Computed values

Within r²SCAN+rVV10, Pr$_5$C$_2$Br$_9$ in P2$_1$/c is found to have an effective electron mass at 8° to the c direction of 2.8 m₀, an electron effective mass along b of 3.0 m₀ and an electron effective mass m* along a direction tilted 8° from the reciprocal axis a* of 12 m₀. ZnRhMg$_2$ in Pm was studied in r2SCAN, where its hyperbolic bandwidth equals 0.00 eV and its interband ε$_2$ averaged over 800–2500 nm equals 39.